Calculations on gaseous ReF4 (name: rhenium tetrafluoride) with ωB97M-V//ωB97X-D3(BJ) yield a proportion of Re 5d character in the vertically ionised molecular orbital of 68 %, a proportion of F 2p character in the vertically ionised molecular orbital of 30 % and an rms radius of the hole orbital for vertical ionization of 1.3 Å.